Computed values

PBE+D3(BJ) gives monoclinic zirconium tetraiodide (ZrI₄) in P2/c (-2.4% uniaxial strain parallel to [100]) an elastic strain energy of 1.267 meV atom⁻¹ and a σ (uniaxial, tension positive) of -0.400 GPa.
MACE-MPA-0 (machine-learned potential) predicts that rhombohedral In₂Al₃P₂As₃ in R3m (biaxially strained by -1% in the (112̄0) plane) has an elastic strain energy of 2.047 meV atom⁻¹ and a mean in-plane stress σ_∥ (positive = tensile) of -1.349 GPa.
PBEsol predicts that rhombohedral Sc₂InGaO₆ in R3 (biaxially strained by -0.75% in the (0001) plane) has an elastic strain energy of 1.632 meV atom⁻¹ and a mean in-plane stress σ_∥ (positive = tensile) of -2.837 GPa.
rigid-ion Morse (force field) predicts that Sn2GeSiO8 in I-4 (+1.6% biaxial strain in the (110) plane) has an elastic strain energy of 2.570 meV atom⁻¹ and a mean in-plane stress σ_∥ (positive = tensile) of 3.031 GPa.
PBE+D3(BJ) predicts that MoSeTe in R3m (+2% biaxial strain in the (0001) plane, other dimensions held) has an elastic strain energy of 9.638 meV atom⁻¹ and a mean in-plane stress σ_∥ (positive = tensile) of 3.605 GPa.
Stillinger-Weber (force field) gives Hg4Se3S in P-43m (-1.2% biaxial strain in the (001) plane) an elastic strain energy of 1.664 meV atom⁻¹ and a mean in-plane stress σ_∥ (positive = tensile) of -0.815 GPa.
MACE-MPA-0 (machine-learned potential) predicts that orthorhombic Co₂PtAl in Pmmm (biaxially strained by -0.8% in the (100) plane) has an elastic strain energy of 2.127 meV atom⁻¹ and a mean in-plane stress σ_∥ (positive = tensile) of -3.357 GPa.
r2SCAN predicts that alpha-GeTe in R3m (-2.4% biaxial strain in the (0001) plane) has an elastic strain energy of 9.713 meV atom⁻¹ and a mean in-plane stress σ_∥ (positive = tensile) of -2.318 GPa.
GFN1-xTB (tight binding) gives trigonal ordered W₀.₅Mo₀.₅Se₂ in P3̄m1 (biaxially strained by -1.5% in the (0001) plane) (remark: doubtful: it relaxed to a cell whose proportions differ from the given one's by over 8%) an elastic strain energy of 4.877 meV atom⁻¹ and a mean in-plane stress σ_∥ (positive = tensile) of -2.780 GPa.
CHGNet 0.3.0 (machine-learned potential) gives rhombohedral RuCo₃Si₄ in R3 (biaxially strained by -0.75% in the (0001) plane) an elastic strain energy of 1.115 meV atom⁻¹ and a mean in-plane stress σ_∥ (positive = tensile) of -2.039 GPa.
PBEsol predicts that a sheet of ZrCl (+0.8% biaxial strain in its plane) has an elastic strain energy of 1.320 meV atom⁻¹ and a mean normal membrane stress (tension positive) of 1.016 N/m.
PBE gives thortveitite-type magnesium pyroarsenate in C2/m (+3% equibiaxial strain in (010), other strain components zero) an elastic strain energy of 15.36 meV atom⁻¹ and a mean in-plane stress σ_∥ (positive = tensile) of 6.243 GPa.